Simulation summary

We ran PBE on NbAlLu4O10 [Cc] (under biaxial strain of -2.4% in the (100) plane) (remark: doubtful) and found that its hole effective mass (harmonic mean over directions) is 4.550 mₑ and its energy relative to the unstrained structure is 7.231 meV atom⁻¹.
When L10 CuAu is calculated with WC (remark: doubtful), the mean carrier speed at the Fermi energy is 10.82 10⁵ m/s.
Measurements on unstrained VOCl (Pmmn) find a band gap of 2.1 eV. When VOCl [Pmmn] (under biaxial strain of +0.75% in the (001) plane) is calculated with HSE06+D3(BJ), the calculated bandgap is 2.45 eV.
We ran PBE on Mo2InAgO8 [I-4] (under 10 GPa pressure) and found that its a-axis length is 5.057 angstrom, its cell parameter along the c axis is 10.92 angstrom, its D_calc is 6.452 g/cm^3, its mean distance to the closest neighbouring atom is 1.881 angstrom, its shortest O–neighbor distance in the first coordination shell is 1.792 angstrom and its largest O–ligand distance in the first coordination shell is 1.793 angstrom.
We ran RPBE on a two-dimensional crystal of PbCl2 (+1% uniaxial strain along the shortest lattice vector) and found that its calculated smallest direct gap is 3.739 eV.
We ran CHGNet 0.3.0 (machine-learned potential) on In3Lu [Pm-3m] (under biaxial strain of -1.2% in the (001) plane) and found that its energy relative to the unstrained structure is 0.373 meV atom⁻¹ and its mean biaxial stress (tension positive) is -0.212 GPa.
When K10N3I [P-6m2] (+3.6% uniaxial strain parallel to [0001]) is calculated with CHGNet 0.3.0+D3(BJ) (machine-learned potential), the energy relative to the unstrained structure is 2.877 meV atom⁻¹ and the uniaxial stress (tension positive) is 0.735 GPa.
We ran PBEsol on Al2AgCo [P4/mmm] (under biaxial strain of -2.4% in the (001) plane) and found that its softest optical mode frequency at q = 0 (negative if unstable) is 84.81 1/cm.